{"compound": "amorphous multicomponent oxide with In, Ga and Zn cations in a mole ratio of 5:1:6", "system": "Zn atom (neighbours O at 1.92, 2.00, 2.08 and 2.20 Å; H at 1.87 Å; nearest metal Zn at 2.60 Å; 1.87 Å from the defect) at an O vacancy holding one H (charge 0; as H on metal; the missing O was bonded to 2 In and 2 Zn; nearest metals Zn at 1.9 Å, Zn at 2.1 Å, In at 2.1 Å, In at 2.3 Å and In at 3.7 Å)", "method": "HSE06 on r²SCAN geometries", "remark": "a learned potential made the glass; this form is never the stable one in HSE06", "l = 0 component of the spin population in the atom's PAW augmentation sphere [electrons]": 0.005, "atomic p spin population (PAW sphere) [electrons]": 0.010, "nd↑ − nd↓ in the atom's PAW sphere [electrons]": 0.016}